1. α-cristobalite SiO$_2$(101) surface with a single-silanol density of 4.9 nm⁻², reaction O-Ni(C5H5)* + H2O → O-Ni(OH)* + CpH (co-reactant's ligand exchange; following O-H* + NiCp2 → O-Ni(C5H5)* + CpH; the grafted Ni is bonded to one O of the surface), 1.63 nm² simulation cell: transition-state theory on rev-vdW-DF2//r2SCAN+rVV10 (remark: r2SCAN+rVV10 missed its lab check on barriers; a higher saddle may lie on the way; the products lie above the transition state) lg(r/s⁻¹) per free surface site, gas → TS, 1 Torr, 100 °C -9.0, lg(r/s⁻¹) per free surface site, gas → TS, 1 Torr, 200 °C -6.7, lg(r/s⁻¹) per free surface site, gas → TS, 1 Torr, 300 °C -5.2, lg(r/s⁻¹) per free surface site, gas → TS, 1 Torr, 400 °C -4.2, log10 k$_{ads}$→TS (k in s⁻¹) at 100 °C -5.3, log10 k$_{ads}$→TS (k in s⁻¹) at 200 °C -1.5